S segregated to the coincidence interface between Cu(111) and Ru(0001) (most stable site, one solute atom per 0.72 nm², matched at 13:12 surface cells, rotated by 16.1°, Ru strained by -2.7% and -2.7%) was studied in r²SCAN (remark: an idealized interface, with no sites tried inside the Ru), where its r<sub>min</sub>(S–Cu) measured from the solute equals 2.26 Å, its r<sub>min</sub>(S–Ru) measured from the solute equals 2.29 Å, its atoms-in-molecules (AIM) charge of the S solute atom equals -0.67 e and its V<sub>Voronoi</sub> of the S solute equals 12.5 Å3.